Computed values

* Ti5NbAl6 intermetallic (Immm): r2SCAN meta-GGA N_3d(EF) of Ti in states/(eV·Ti atom) 0.99, N_4d(EF) of Nb in states/(eV·Nb atom) 0.50, N_3p(EF) of Al in states/(eV·Al atom) 0.14
* Y3Rh2PtSn3 (P-62m): r2SCAN meta-GGA N_4d(EF) of Y in states/(eV·Y atom) 0.51, N_4d(EF) of Rh in states/(eV·Rh atom) 0.49, N_5d(EF) of Pt in states/(eV·Pt atom) 0.12, N_5s(EF) of Sn in states/(eV·Sn atom) 0.014, N_5p(EF) of Sn in states/(eV·Sn atom) 0.47
* CaAg5Sn2 (Immm): r2SCAN meta-GGA N_3d(EF) of Ca in states/(eV·Ca atom) 0.36, N_4d(EF) of Ag in states/(eV·Ag atom) 0.058, N_5s(EF) of Sn in states/(eV·Sn atom) 0.043, N_5p(EF) of Sn in states/(eV·Sn atom) 0.73
* ScCuSi2 (scandium copper silicide) (Cmcm): r2SCAN meta-GGA N_3d(EF) of Sc in states/(eV·Sc atom) 0.39, N_3d(EF) of Cu in states/(eV·Cu atom) 0.049, N_3p(EF) of Si in states/(eV·Si atom) 0.14
* Ba6BiSe4 (barium bismuth selenide) (Cmcm): r2SCAN+rVV10 N_5d(EF) of Ba in states/(eV·Ba atom) 0.16, N_6s(EF) of Bi in states/(eV·Bi atom) 0.003, N_6p(EF) of Bi in states/(eV·Bi atom) 0.045, N_4p(EF) of Se in states/(eV·Se atom) 0.010
* Hf2TiP2 (P4/mbm): r2SCAN meta-GGA N_5d(EF) of Hf in states/(eV·Hf atom) 0.29, N_3d(EF) of Ti in states/(eV·Ti atom) 0.76, N_3p(EF) of P in states/(eV·P atom) 0.068
* Pd6SnSbTe (I4mm): r2SCAN meta-GGA N_4d(EF) of Pd in states/(eV·Pd atom) 0.20, N_5s(EF) of Sn in states/(eV·Sn atom) 0.032, N_5p(EF) of Sn in states/(eV·Sn atom) 0.23, N_5s(EF) of Sb in states/(eV·Sb atom) 0.029, N_5p(EF) of Sb in states/(eV·Sb atom) 0.45, N_5s(EF) of Te in states/(eV·Te atom) 0.021
* BaSr2CaPd intermetallic (P4/mmm): r2SCAN meta-GGA N_5d(EF) of Ba in states/(eV·Ba atom) 0.90, N_4d(EF) of Sr in states/(eV·Sr atom) 0.56, N_3d(EF) of Ca in states/(eV·Ca atom) 0.33, N_4d(EF) of Pd in states/(eV·Pd atom) 0.051
* ordered Sc3In0.5Al0.5 (P4/mmm): r2SCAN meta-GGA N_3d(EF) of Sc in states/(eV·Sc atom) 0.74, N_5s(EF) of In in states/(eV·In atom) 0.003, N_5p(EF) of In in states/(eV·In atom) 0.15, N_3p(EF) of Al in states/(eV·Al atom) 0.18
* Sr2Mg12Al7 (P-3): r2SCAN meta-GGA N_4d(EF) of Sr in states/(eV·Sr atom) 0.48, N_3p(EF) of Al in states/(eV·Al atom) 0.53
* Ba2NiTaO6 (barium nickel tantalum oxide) (Fm-3m): r2SCAN+U N_5d(EF) of Ba in states/(eV·Ba atom) 0.003, N_3d(EF) of Ni in states/(eV·Ni atom) 0.29, N_5d(EF) of Ta in states/(eV·Ta atom) 0.029, N_2p(EF) of O in states/(eV·O atom) 0.22
* AcPt3Zn2 intermetallic (P6/mmm): r2SCAN meta-GGA N_6d(EF) of Ac in states/(eV·Ac atom) 0.48, N_5f(EF) of Ac in states/(eV·Ac atom) 0.13, N_5d(EF) of Pt in states/(eV·Pt atom) 0.16, N_3d(EF) of Zn in states/(eV·Zn atom) 0.011
* LiPb2PdO6 (P21/c): r2SCAN meta-GGA N_6s(EF) of Pb in states/(eV·Pb atom) 0.37, N_6p(EF) of Pb in states/(eV·Pb atom) 0.040, N_4d(EF) of Pd in states/(eV·Pd atom) 0.28, N_2p(EF) of O in states/(eV·O atom) 0.26
* NiPdPtCu intermetallic (P4mm): r2SCAN meta-GGA N_3d(EF) of Ni in states/(eV·Ni atom) 1.25, N_4d(EF) of Pd in states/(eV·Pd atom) 0.54, N_5d(EF) of Pt in states/(eV·Pt atom) 0.61, N_3d(EF) of Cu in states/(eV·Cu atom) 0.22
* YWMnSi2 (yttrium tungsten manganese silicide) (I-4m2): r2SCAN meta-GGA N_4d(EF) of Y in states/(eV·Y atom) 0.73, N_5d(EF) of W in states/(eV·W atom) 0.93, N_3d(EF) of Mn in states/(eV·Mn atom) 0.59, N_3p(EF) of Si in states/(eV·Si atom) 0.13
* Ca3PtAl3 (C2/m): r2SCAN meta-GGA N_3d(EF) of Ca in states/(eV·Ca atom) 0.44, N_5d(EF) of Pt in states/(eV·Pt atom) 0.18, N_3p(EF) of Al in states/(eV·Al atom) 0.63
* BaMg2Pt2 intermetallic (I4/mmm): r2SCAN meta-GGA N_5d(EF) of Ba in states/(eV·Ba atom) 0.42, N_5d(EF) of Pt in states/(eV·Pt atom) 0.18
* Sr2Pd6CuGe (C2/m): r2SCAN meta-GGA N_4d(EF) of Sr in states/(eV·Sr atom) 0.19, N_4d(EF) of Pd in states/(eV·Pd atom) 0.19, N_3d(EF) of Cu in states/(eV·Cu atom) 0.10, N_4s(EF) of Ge in states/(eV·Ge atom) 0.055, N_4p(EF) of Ge in states/(eV·Ge atom) 0.53
* YbPb2P2 (ytterbium lead phosphide) (R-3m): r2SCAN+rVV10 N_5d(EF) of Yb in states/(eV·Yb atom) 0.024, N_4f(EF) of Yb in states/(eV·Yb atom) 0.29, N_6s(EF) of Pb in states/(eV·Pb atom) 0.020, N_6p(EF) of Pb in states/(eV·Pb atom) 0.067, N_3p(EF) of P in states/(eV·P atom) 0.075
* Fe5Rh (C2/m): r2SCAN meta-GGA N_3d(EF) of Fe in states/(eV·Fe atom) 0.39, N_4d(EF) of Rh in states/(eV·Rh atom) 0.20
* Sr7Pd2Ag2 intermetallic (Imm2): r2SCAN meta-GGA N_4d(EF) of Sr in states/(eV·Sr atom) 0.55, N_4d(EF) of Pd in states/(eV·Pd atom) 0.078, N_4d(EF) of Ag in states/(eV·Ag atom) 0.023
* Sr2GaGe6 (strontium gallium germanide) (C2/m): r2SCAN meta-GGA N_4d(EF) of Sr in states/(eV·Sr atom) 0.18, N_4s(EF) of Ga in states/(eV·Ga atom) 0.031, N_4p(EF) of Ga in states/(eV·Ga atom) 0.044, N_4s(EF) of Ge in states/(eV·Ge atom) 0.017, N_4p(EF) of Ge in states/(eV·Ge atom) 0.18
* Cu2RhSe4 (copper rhodium selenide) (P2/m): r2SCAN meta-GGA N_3d(EF) of Cu in states/(eV·Cu atom) 0.41, N_4d(EF) of Rh in states/(eV·Rh atom) 0.37, N_4p(EF) of Se in states/(eV·Se atom) 0.50
* Mg11Pt4In9 (Cmmm): r2SCAN meta-GGA N_5d(EF) of Pt in states/(eV·Pt atom) 0.17, N_5s(EF) of In in states/(eV·In atom) 0.099, N_5p(EF) of In in states/(eV·In atom) 0.44
* Ca2Ir2Ge2C (C2/m): r2SCAN meta-GGA N_3d(EF) of Ca in states/(eV·Ca atom) 0.35, N_5d(EF) of Ir in states/(eV·Ir atom) 0.48, N_4s(EF) of Ge in states/(eV·Ge atom) 0.029, N_4p(EF) of Ge in states/(eV·Ge atom) 0.36, N_2p(EF) of C in states/(eV·C atom) 0.25
* Mo2PtC (P-3m1): r2SCAN meta-GGA N_4d(EF) of Mo in states/(eV·Mo atom) 0.97, N_5d(EF) of Pt in states/(eV·Pt atom) 0.57, N_2p(EF) of C in states/(eV·C atom) 0.14
* V2NiRu intermetallic (P4/mmm): r2SCAN meta-GGA N_3d(EF) of V in states/(eV·V atom) 1.16, N_3d(EF) of Ni in states/(eV·Ni atom) 0.55, N_4d(EF) of Ru in states/(eV·Ru atom) 0.42
* La2NiAu3Ge4 (lanthanum nickel gold germanide) (P-4m2): r2SCAN meta-GGA N_5d(EF) of La in states/(eV·La atom) 0.61, N_4f(EF) of La in states/(eV·La atom) 0.097, N_3d(EF) of Ni in states/(eV·Ni atom) 0.78, N_5d(EF) of Au in states/(eV·Au atom) 0.11, N_4s(EF) of Ge in states/(eV·Ge atom) 0.056, N_4p(EF) of Ge in states/(eV·Ge atom) 0.36
* Ca4Zn3Ga intermetallic (R-3m): r2SCAN meta-GGA N_3d(EF) of Ca in states/(eV·Ca atom) 0.62, N_3d(EF) of Zn in states/(eV·Zn atom) 0.006, N_4s(EF) of Ga in states/(eV·Ga atom) 0.025, N_4p(EF) of Ga in states/(eV·Ga atom) 0.66
* Hf2Cu4ZnAl (P-3m1): r2SCAN meta-GGA N_5d(EF) of Hf in states/(eV·Hf atom) 0.78, N_3d(EF) of Cu in states/(eV·Cu atom) 0.095, N_3d(EF) of Zn in states/(eV·Zn atom) 0.010, N_3p(EF) of Al in states/(eV·Al atom) 0.26
* YAu4Sn intermetallic (P6/mmm): r2SCAN meta-GGA N_4d(EF) of Y in states/(eV·Y atom) 0.75, N_5d(EF) of Au in states/(eV·Au atom) 0.099, N_5s(EF) of Sn in states/(eV·Sn atom) 0.067, N_5p(EF) of Sn in states/(eV·Sn atom) 0.54
* V6CoSn intermetallic (Pm-3): r2SCAN meta-GGA N_3d(EF) of V in states/(eV·V atom) 1.20, N_3d(EF) of Co in states/(eV·Co atom) 0.56, N_5s(EF) of Sn in states/(eV·Sn atom) 0.027, N_5p(EF) of Sn in states/(eV·Sn atom) 0.14